Simulation summary

Formula, Space group, Case, Method, Remark, Calculated bandgap [eV], experiment
LuCoF6, #148, -, PBEsol+U, -, 0.0, -
BaZnCu2, #12, -, DFT-LDA, -, 0.0, -
ordered Ba0.5Sr2.5SiO5, #42, -, SCAN, -, 4.2, -
ZrNb2W3, #123, lattice parameters set to MoNb2W3 values, TPSS, -, 0.0, -
Bi2O2Te (bismuth oxytelluride), #69, -, hybrid DFT (HSE06), doubtful, 0.4, -
HP1-silicon(IV) sulfide, -, +2.4% strain applied along the [010] axis, HSE06+D3, -, 4.4, -
Ba3Pd3Zn3CdSi2, #8, -, vdW-DF-cx, -, 0.0, -
CaGa2S2Se2, #66, -, hybrid DFT (HSE06), -, 3.2, -
WPt3Cu2, #123, -, hybrid DFT (HSE06), -, 0.0, -
SrSi2 (strontium disilicide), #129, -, hybrid DFT (HSE06), -, 0.0, "SrSi2 (SrSi2 type, P4332): band gap 0.04 eV (thermal gap from carrier density at 180-300 K, Hall carrier density)"
InAl4As4Sb, R3m, -, hybrid DFT (HSE06), -, 1.3, -
AgInTe2 (silver indium ditelluride), #121, +0.5% equibiaxial strain in (110), GW (G₀W₀@r2SCAN), -, 1.8, "unstrained AgInTe2 (chalcopyrite, I-42d): band gap 0.95 eV"